Ag2HgGeSe2Te2 (Fmm2, No. 42), -1.5% uniaxial strain along [100] by PET-MAD-S 1.6 (machine-learned potential) => softest optical mode frequency at q = 0 (negative if unstable) 19.36 cm^-1
In3Al2P4Sb (R3m, No. 160) by PBEsol => softest optical mode frequency at q = 0 (negative if unstable) 37.97 cm^-1, directionally averaged lattice thermal conductivity κ_L at 300 K 26.10 W/m-K, lattice thermal conductivity κ_⊥ (normal to c) at 300 K 29.23 W/m-K, direction-averaged lattice contribution to the thermal conductivity at 300 K with every element isotopically pure 26.33 W/m-K
magnesium molybdate (C2/c, No. 15) by HISS => softest optical mode frequency at q = 0 (negative if unstable) -137.5 cm^-1
Ta2GaC MAX phase (P63/mmc, No. 194) by HSEsol => softest optical mode frequency at q = 0 (negative if unstable) 65.67 cm^-1